MACE-MPA-0 (machine-learned potential) predicts that SnGeTe$_{3}$ [Ima2] (remark: doubtful: it relaxed to a cell whose proportions differ from the given one's by over 8%) has a formation energy per atom of -0.13 eV per atom. r2SCAN meta-GGA gives phosphorus replacing sulfur ($\mathrm{P_{S}}$) (4-fold site) in MgV$_{4}$S$_{8}$ [F$\bar{4}$3m] (1 out of 32) a total spin moment per cell of 23 μB and a largest local magnetic moment (spin contribution) of 1.514 μB.